Calculations on corundum-type Ti₂O₃ with GGA-PBEsol (remark: doubtful) yield a near-Fermi-level density of states (DOS, window half-width ≈ 0.4 eV) of 0.466 states/eV per atom.
Calculations on a neutral Ti vacancy defect (site 3 of 3) in Ti₈Si₇Ge (C2/m) (32-atom cell) with GGA-PBEsol yield a near-Fermi-level density of states (DOS, window half-width ≈ 0.4 eV) of 0.634 states/eV per atom.
Calculations on O incorporated on the H sublattice in RhLi₄H₄ (I4/m) (1 in 16) with AM05 yield a near-Fermi-level density of states (DOS, window half-width ≈ 0.4 eV) of 0.136 states/eV per atom.
With GGA-PBE, we obtain for a neutral Si-on-Ge antisite in WGe2SiO8 (Immm) (24-atom cell) a near-Fermi-level density of states (DOS, window half-width ≈ 0.4 eV) of 0.231 states/eV per atom.